Computed values

Q: What does r²SCAN ΔSCF give for a Ga atom (neighbours O at 1.83, 1.89, 1.90, 2.02 and 2.12 Å; nearest metal Zn at 2.90 Å) in low-density amorphous structure of InGaZnO₄ at 4.75 grams per cubic centimetre (non-defective cell, melt-quench realization 6) (remark: not checked against measurements; a learned potential made the glass)?
A: The Ga 2p chemical shift in binding energy, referenced to the average of all Ga sites in the defect-free film is -0.15 eV.